Calculated properties

crystal, space group, system, theory, remark, result
Pb3Mn3P2TeO14, P321, "N replacing P, 1 in 4", DFT (r2SCAN), not the ground state, total spin moment m_s of the cell 30 μ_B; maximum atom-resolved spin moment 4.206 μ_B
Ca6As3O2, I4/mmm, -, MS-B86bl, -, D(E) averaged from about 0.4 eV below to about 0.4 eV above E_F 0.518 states/eV per atom
Zr9Mo4O3, P63/mmc, "Ta replacing Zr (14-fold site), 1 in 18", r2SCAN+D3(BJ)-ATM, -, substitution energy 0.7 eV
CuGaSiO4, I212121, "neutral F interstitial, 28-atom cell", DFT (LDA), -, total spin moment m_s of the cell 1 μ_B; maximum atom-resolved spin moment 0.305 μ_B